MgO (0 0 1) surface, film thickness 17.0 Å / SCAN / electron affinity 1.29 eV; vs experimental value: MgO (rocksalt, Fm-3m): electron affinity = 0.85 eV (300 K)
OsTiP (space group P31m, #157), neutral He interstitial defect (Heᵢ), simulation box of 27 atoms / r2SCAN / largest shift of a host atom 0.351 Å
Si₇C (space group P-43m, #215), Ge replacing Si (Ge_Si) (next to 1 C), 1 out of 28 / PBEsol / lattice constant a 5.170 Å / mean distance from the doped site to its nearest neighbour 2.113 Å / change in volume per atom 0.504 %
TiCu₂LiNaSe₄ (space group P-42m, #111) / LDA (remark: doubtful) / hole mass (harmonic mean over directions) 0.684 m_e
Fe₆ZrGe₆ (space group P6/mmm, #191) / TPSS / net moment 0.81 μB/atom
Y₂EuSe₄ (space group I-42d, #122), Ca replacing Y (Ca_Y), 1 out of 8 / PBE / substitution energy 0.10 eV
Pb2ZnO3 (space group P4mm), Al substituting for Zn (site 1 of 2), 1 in 4 / optB88-vdW (remark: doubtful: the moment doesn't fit the electron count, so bands are partly filled on this k-mesh) / calculated widest gap near the Fermi level 0.891 eV / calculated gap between filled and empty levels 0.000 eV
4H-SnS₂, sheet, number of layers: 4 / PBE+D3 (remark: doubtful) / ionization energy 6.82 eV; vs experimental value: SnS2 (P-3m1): ionisation energy = 6.54 eV
Hf3ZrO8 (space group I-42m), neutral Hf vacancy (site 1 of 2), 24-atom cell, from the pure elements / PET-OMat-S+D3(BJ) (machine-learned potential) / defect formation energy 16.69 eV
Ga₅AlTe₅Se, sheet / PBE / calculated band gap 1.38 eV
FePd (space group R-3m) / EAM (force field) / shear modulus (Hill average) 52.84 GPa / Young's modulus (Hill average) 143.8 GPa / elastic constant C11 269.6 GPa / elastic constant C12 135.7 GPa / elastic constant C13 113.7 GPa / elastic constant C33 282.4 GPa
α-AlLiO₂ (11-20) surface, film thickness 12.7 Å / PW91 / electron affinity 2.33 eV
AlGa₂P₂As (space group I-4m2, #119) / HSE06@PBE / calculated band gap 2.14 eV
ZrSeTe (space group P3m1), sheet, 3 layers / PBE+D3(BJ) (remark: doubtful) / work function 5.00 eV
Zn₂MgO₃ (11-20) surface (space group P3m1, #156), film thickness 9.7 Å / MACE-MPA-0 (machine-learned potential) / surface energy 1.07 J/m2
hexagonal CdS, neutral missing Cd atom (v_Cd), simulation box of 36 atoms / PBEsol (remark: doubtful: the moment doesn't fit the electron count, so bands are partly filled on this k-mesh) / net spin moment of the cell 0.501 μB / largest spin moment on one atom 0.062 μB